Simulation summary

compound, case, functional, remark, "log10 of the pseudo-first-order rate constant in s⁻¹ per free site, from the gas at 1 Torr and 600 °C"
(110)-oriented In₀.₅Ga₀.₅As with a clean surface, "etch step *InCl2 + Cl2(g) → *InCl2-Cl + Cl (on 1 As and 1 In), where Cl is shared with In (Cl2 splitting its Cl-Cl bond; once the site has reacted with 2 Cl2), 1.46 nm² cell", transition-state theory on RPBE//r2SCAN+rVV10, not checked against measurements; a barrierless path may exist; a lower path may exist; a surface atom is also pulled from its site; the alloy is an ordered stand-in; the saddle may be that of another motion, 0.4